At the DFT (r2SCAN) level, ordered Ge0.5Si0.5 (201) (P21) shows a surface energy of 1.34 J/m².